DFT results

Task: estimate the r2SCAN meta-GGA result for Sr2CaPt2 (#127).
Answer: shear modulus μ 26.4 GPa, Young's modulus 67.4 GPa, Poisson ratio 0.28, ρ 7.34 g/cm3, bulk modulus of elasticity 50.7 GPa and elastic anisotropy index Aᵁ 0.23

Task: estimate the r2SCAN meta-GGA result for Ti2VCo3 (#164).
Answer: shear modulus μ 84.3 GPa, Young's modulus 218 GPa, Poisson ratio 0.29, ρ 6.94 g/cm3, bulk modulus of elasticity 173 GPa and elastic anisotropy index Aᵁ 0.09